Calculated properties

gaseous aminotrimethylsilane (SiMe3(NH2)), N atom (bonded to 2 H and Si), free gas-phase molecule
functional: r²SCAN+rVV10
N–H bond length: 1.01 Å
N–Si bond length: 1.73 Å

(10-10) surface of GaN with one NH2 group bound to each outermost gallium atom and one hydrogen atom to each outermost nitrogen atom, surface N atom (bonded to 2 H and Ga, and to Mo of the adsorbate; 0.2 Å above the adsorbate-free surface's top heavy atom) beside the adsorbed product of the step N-H* + MoO2Cl2 → N-MoO2Cl* + HCl, coverage = 1.01/nm2
functional: r²SCAN+rVV10
remark: the product may have lower forms
N–H bond length: 1.02 Å
N–Ga bond length: 1.95 Å
N(surface)-Mo(adsorbate) bond distance: 2.30 Å

bare RuAl(110), N atom (bonded to 3 H, and to Ru of the surface) of intact adsorbed NH3, coverage 1.00 per nm²
functional: r²SCAN+rVV10
N–H bond length: 1.01 Å
N–Ru bond length to the surface: 2.22 Å
vertical offset Δz from the highest non-H atom of the pre-adsorption surface: 2.4 Å

amorphous SiO2 with 4.1 OH per nm², N atom (in NH2; bonded to 2 H, and to O of the surface; accepting an H bond from O) of reacted NH (turned into NH2 (with H from the slab, on O)), coverage 0.69 per nm²
functional: r²SCAN+rVV10
remark: one small patch, and a learned potential made the glass; the surface is metastable, as it has a lower form; other products may be lower
N–H bond length: 1.02 Å
N–O bond length to the surface: 1.46 Å
H-bond distance as acceptor, measured to the H on the donor O: 2.23 Å
vertical offset Δz from the highest non-H atom of the pre-adsorption surface: 0.1 Å

β-Si3N4(0001) slab terminated by 6.0 NH2 and 6.0 NH per square nanometer of surface, surface N atom (bonded to H and Si, and to Si of the adsorbate; donating an H bond to N; 0.1 Å below the adsorbate-free surface's top heavy atom) beside the adsorbed product of the step N-H* + SiCl4 → N-SiCl3* + HCl, coverage = 0.67/nm2
functional: r²SCAN+rVV10
remark: the product may have lower forms
N–H bond length: 1.04 Å
N–Si bond length: 1.74 Å
N(surface)-Si(adsorbate) bond distance: 1.66 Å
H···N distance as donor D in D–H···N: 1.78 Å

bare Mo(110), N atom (bonded to H and 2 Si, and to Mo of the surface) of intact adsorbed SiMe3(NHSiMe3), coverage 0.89 per nm²
functional: r²SCAN+rVV10
N–H bond length: 1.03 Å
N–Si bond length: 1.79 Å
N–Mo bond length to the surface: 2.61 Å
vertical offset Δz from the highest non-H atom of the pre-adsorption surface: 2.8 Å

clean Ir(111), N atom (in C4H13NSi2; bonded to H and 2 Si, and to Ir of the surface) of reacted SiMe3(NHSiMe3) (split into C4H13NSi2 (on Ir) and 2 × CH3 (on Ir)), coverage = 0.98/nm2
functional: r²SCAN+rVV10
remark: other products may be lower
N–H bond length: 1.02 Å
N–Si bond length: 1.79 Å
N–Ir bond length to the surface: 2.16 Å
vertical offset Δz from the highest non-H atom of the pre-adsorption surface: 2.2 Å

c-silicon, pair made of a H interstitial and a N interstitial (H_{i}–N_{i}), defect charge 0, C1 point symmetry
functional: RPBE at r²SCAN's lattice
remark: the structure may be metastable in r2SCAN
d(N–H) at the defect (64-atom host supercell, 1 k-point): 1.024 Å